compound & case & method & remark & electric quadrupole interaction constant C_Q(⁶⁷Zn) [MHz] \\
\hline
low-density a-InGaZnO4 (ρ = 5.53 g/cm³) & Zn atom (bonded to 4 O; 3.16 Å from the defect) at an O vacancy holding one H (charge -1; as H on metal; the missing O was bonded to 2 In and 1 Ga; nearest metals In at 1.9 Å, Ga at 1.9 Å, In at 2.1 Å, Zn at 3.9 Å and Zn at 3.9 Å) & HSE06 on r2SCAN geometries & such values missed their lab check; a learned potential made the glass; metals trap two of the electrons, and in HSE06 such forms are almost never as stable as charge +1 & -8.6 \\